{"formula": "Q³ α-cristobalite SiO2(101) surface (4.9 SiOH nm⁻²)", "case": "band of the O-H stretch of OH bonded to Ru (one mode per cell) at the reacting site after the step O-Ru(C5H5)* + H2O → O-Ru(OH)* + CpH (earlier: RuCp2 binds at O-H and loses Cp as CpH), lateral cell size 1.6 nm²", "xc": "rev-vdW-DF2", "remark": "such values missed their lab check in r2SCAN+rVV10; the product may have lower forms", "harmonic vibrational wavenumber ν̃ [cm^-1]": 3588}